First-principles data

Task: estimate the hybrid DFT (HSE06) result for ScZnAlO4 (space group R3m) (+1.2% uniaxial strain along [0001]).
Answer: calculated band gap 4.99 eV

Q: What does revTPSS give for Sc3AlN4 (space group R-3m)?
A: The calculated band gap is 0.18 eV.

Task: estimate the hybrid DFT (HSE06) result for BaSrZn4O6 (space group C2/m).
Answer: calculated band gap 2.94 eV

Task: estimate the AM05 result for Sn3GeO8 (space group Pmmm).
Answer: calculated band gap 0.90 eV

Q: What does hybrid DFT (HSE06) give for Ti5HfN6 (space group P-3m1)?
A: The calculated band gap is 0.00 eV.

Task: estimate the evGW@r²SCAN result for Ba2GaVO6 (space group Fm-3m).
Answer: calculated band gap 3.65 eV

Task: estimate the HSE12 result for La2MnO4 (space group I4/mmm) (at 16 GPa).
Answer: calculated band gap 3.12 eV

Q: What does hybrid DFT (HSE06) give for Au3InSb2 (space group I4/mmm) (+5.4% shear strain between [100] and [001])?
A: The calculated band gap is 0.00 eV.

Q: What does HSEsol give for VTa2NbC4 (space group P4/mmm) (on the lattice of TiTa2NbC4)?
A: The calculated band gap is 0.00 eV.

Task: estimate the DFT (r2SCAN) result for Sn2S3Se (space group P-3m1).
Answer: calculated band gap 1.52 eV

Q: What does TASK give for Ga2GeSe (space group I-42d) (at 6 GPa)?
A: The calculated band gap is 1.95 eV.

Q: What does B1WC give for Li2CdI4 (space group P-42m) (-1.2% biaxial strain in the (001) plane)?
A: The calculated band gap is 3.56 eV.

Task: estimate the DD-RSH-CAM result for Rb3K3Hg3Te2Se (space group Imm2).
Answer: calculated band gap 2.79 eV

Q: What does r²SCAN50 give for LiH2PO3S (space group Cm)?
A: The calculated band gap is 8.68 eV.

Q: What does hybrid DFT (HSE06) give for MgCd3SeTe3 (space group P3m1) (-1.5% uniaxial strain along [11-20])?
A: The calculated band gap is 1.35 eV.

Q: What does hybrid DFT (HSE06) give for Cd4S3Se (space group I4/mmm) (+2% uniaxial strain along [100], other dimensions held)?
A: The calculated band gap is 0.83 eV.

Q: What does HSE12s give for Sr2Al3Sn (space group R-3m)?
A: The calculated band gap is 0.00 eV.

Q: What does DD-r²SCANH give for CdHgZn2Se4 (space group P3m1) (at 4 GPa)?
A: The calculated band gap is 1.48 eV.

Task: estimate the r²SCANh result for MgLaNS (space group P4/mmm).
Answer: calculated band gap 1.28 eV

Task: estimate the OFR2 result for BaCa3Zn2 (space group P4mm).
Answer: calculated band gap 0.00 eV

Q: What does hybrid DFT (HSE06) give for Rb2HgGeSe4 (space group I-42m)?
A: The calculated band gap is 2.60 eV.

Q: What does PBEsol+DMFT give for Rb3RhH6 (space group Fm-3m) (-2.4% uniaxial strain along [110], other dimensions held)?
A: The calculated band gap is 3.38 eV.

Task: estimate the hybrid DFT (HSE06) result for AuPd2Sn (space group I-4m2).
Answer: calculated band gap 0.00 eV

Measurements on unstrained W2B (I4/mcm) find a band gap of 0 eV (a metal, no gap).
Q: What does optB88-vdW give for W2B (space group I4/mcm) (+0.75% biaxial strain in the (110) plane)?
A: The calculated band gap is 0.00 eV.